{"compound": "PbS₃", "space_group": "P2₁/m", "method": "r2SCAN+rVV10", "formation energy of a surface S vacancy [eV]": 0.11}
{"compound": "β-GaS", "space_group": "P63/mmc", "method": "r2SCAN+rVV10", "formation energy of a surface S vacancy [eV]": 3.27}